First-principles data

## reaction Al(Me-amd)(C2H5)* → Al(Me-amd)* + C2H5* on Al-terminated RuAl(100), Me-amd: N,N'-dimethylacetamidinate
RPBE//rev-vdW-DF2 results
transition-state energy relative to the adsorbed reactant: 1.31 eV

## gas-phase reaction AlH2Br → AlBr + H2
r²SCAN-D4//PBE0-D3(BJ) results
remark: the same calculation in ωB97M-V missed its lab check on main-group barriers; the program warned about an electronic state
enthalpy barrier at 298 K for one step: 289.4 kJ/mol